Simulation summary

[HSE06] In2HgCu2S5 (P1), zinc on the indium site (ZnIn) (site 1 of 2), 1 in 8 (remark: doubtful: it includes the strain energy of another functional's geometry): ΔE_sub = 0.6 eV
[vdW-DF3-opt2] CaPt3B (P-6m2), N substituting for B, 1 in 6 (remark: doubtful: it includes the strain energy of another functional's geometry): ΔE_sub = 4.1 eV
[SevenNet-l3i5 (machine-learned potential)] L10 FeNi (P4/mmm), cobalt on the iron site (CoFe), 1 in 16: ΔE_sub = 0.1 eV
[PET-OMAD-S (machine-learned potential)] ordered Cd0.875Zn0.125Te (P3m1), chlorine on the tellurium site (ClTe) (site 3 of 8), 1 in 24: ΔE_sub = -0.2 eV
[HSE06] Al6Zn3La2 (P31m), zirconium on the lanthanum site (ZrLa), 1 in 6: ΔE_sub = 1.5 eV
[r2SCAN+rVV10] Al2GaYN4 (Pm), zinc on the gallium site (ZnGa), 1 in 4: ΔE_sub = 2.4 eV
[PBEsol] AlGa6P2As5 (Cm), germanium on the gallium site (GeGa) (site 6 of 6), 1 in 12 (remark: doubtful): ΔE_sub = 1.3 eV
[r2SCAN] TaRu5Al4 (P4/mmm), Mn substituting for Ru (next to 4 Al, 6 Ru and 4 Ta), 1 in 20: ΔE_sub = 1.4 eV
[HSE06] Sn2Zn3Au2 (P63/mmc), gallium on the tin site (GaSn), 1 in 12: ΔE_sub = -0.2 eV
[r2SCAN+SOC] ordered Hf0.5Ti1.5NbN3 (P4/mmm), sodium on the hafnium site (NaHf), 1 in 4 (remark: doubtful: it includes the strain energy of another functional's geometry): ΔE_sub = 1.7 eV
[PET-OMAD-S (machine-learned potential)] Bi2La6AsTe3 (P-1), lead on the bismuth site (PbBi), 1 in 6: ΔE_sub = 0.7 eV
[PBEsol] WMo4N5 (P-6m2), P substituting for N (site 3 of 3), 1 in 20: ΔE_sub = 1.4 eV